| formula | space group | system | method | remark | result | experiment |
|---|---|---|---|---|---|---|
| L12 NiPt₃ | No. 221 | - | DFT-LDA | not the ground state | density of states N(E) averaged over approximately E_F ± 0.4 eV 1.527 states/eV per atom; spin polarization near the Fermi level -27.63 %; largest on-site spin moment 0.643 Bohr magnetons | - |
| (100)-oriented CoNi₂Si₆ surface | No. 139 | 5.7 Å thick layer | DFT (PBE) | - | electron work function 4.97 eV | - |
| Ga₂BiSe₄ | No. 126 | neutral Ga vacancy (site 1 of 2), 28-site supercell, all Δμ = 0 relative to the elemental phases | DFT (PBEsol) | - | defect formation enthalpy ΔH_f 3.94 eV | - |
| ordered Hf₀.₅Zr₀.₅O₂ | No. 7 | - | DFT (PBE) | - | V/N 11.4 Å³/atom | - |
| zinc-blende Si₀.₅Ge₀.₅ | No. 216 | - | DFT-LDA | - | V/N 20.9 Å³/atom | - |
| YGaSe3 | P3m1 | - | PBE+D3(BJ) | - | theoretical band-gap energy 0.32 eV | - |
| (001)-oriented Te₁₁Se surface | No. 5 | 17.7 Å thick layer | HSE06+D3(BJ) | - | theoretical band-gap energy 0.00 eV | - |
| ordered W₀.₅Mo₀.₅O₃ | No. 26 | two-dimensional (2D) nanosheet, 2-layer-thick film | HSE06@PBE | doubtful | E_vac − E_CBM 7.73 eV | - |
| β-Ga2O3 | C2/m | (100) surface, 6.1 Å film | PBE0@PBE | - | theoretical band-gap energy 4.46 eV | bulk Ga2O3 (β, C2/m): optical gap = 4.7 eV (single crystal, (100) face, UV transmission) |
| (100)-oriented ordered TiGe₀.₅Si₁.₅ surface | No. 5 | 8.5 Å thick layer | DFT (PBE) | - | E_surf 1.66 J/m² | - |
| ordered GaP₀.₅Sb₀.₅ | - | slab model of the (112̄0) surface, around 8 angstroms thick, outermost antimony swapped out for arsenic | DFT-LDA | - | theoretical min. direct gap 1.210 eV | - |
| ZrNb₂Ga₉ | No. 12 | - | DFT (PBEsol) | - | ρ 7.847 g cm⁻³; avg. NN distance r_NN 2.677 Å; length of lattice vector a 13.92 Å; lattice parameter b 5.383 Å; lattice parameter c 5.159 Å; cell angle beta (conventional cell) 97.90 ° | - |
| Ru₃TiAl₂ | No. 164 | - | DFT (PBE) | - | density of states N(E) averaged over approximately E_F ± 0.4 eV 0.599 states/eV per atom | - |
| PbSn₂SSe₂ | No. 164 | neutral Sn vacancy, 24-site supercell, all Δμ = 0 relative to the elemental phases | DFT (PBEsol) | - | defect formation enthalpy ΔH_f 1.15 eV | - |
| (110)-oriented AgInTe₂ surface | No. 122 | 6.8 Å thick layer | DFT (PBEsol) | - | valence band maximum below the vacuum level 5.22 eV | - |
| TiReFeCo | P4mm | (110) surface, 6.2 Å film | PET-OMat-S (machine-learned potential) | - | E_surf 2.36 J/m² | - |
| ordered W₀.₅Mo₀.₅Se₂ | No. 12 | neutral W-on-Se antisite (site 4 of 4), supercell size: 24 atoms | r2SCAN+rVV10 | - | average displacement of first-nearest-neighbor atoms away from the defect site -0.135 Å; greatest distance moved by any host atom 0.137 Å | - |
| Te₂Se | No. 5 | - | PET-OMat-S+D3(BJ) (machine-learned potential) | - | V/N 29.2 Å³/atom | - |
| TaNbCN | P3m1 | - | DFT (PBEsol) | - | V/N 10.7 Å³/atom | - |
| CoCuGeSi | No. 26 | - | PET-OMat-S (machine-learned potential) | - | isotropic shear modulus μ (Hill approximation) 49.20 GPa; E_Hill 131.5 GPa | - |
| (110)-oriented Pd surface | No. 225 | 5.5 Å thick layer | DFT (PBEsol) | - | avg. NN distance r_NN 2.680 Å; height difference between the highest and lowest nuclei in the film 3.961 Å; shortest interatomic distance 2.680 Å | - |
| (010)-oriented Fe₄Ni surface | No. 69 | 3.9 Å thick layer | PET-OMat-S (machine-learned potential) | - | E_surf 2.36 J/m² | - |
| Y₂Sc₃N₅ | No. 12 | - | DFT-LDA | - | length of lattice vector a 10.76 Å; lattice parameter b 3.253 Å; lattice parameter c 7.980 Å | - |
| Na2MgSiO4 | Pc | neutral Mg interstitial, 32-atom cell | HSE06@PBE | - | theoretical max. energy gap near E_F 4.149 eV; theoretical energy gap between occupied and unoccupied states 1.192 eV | - |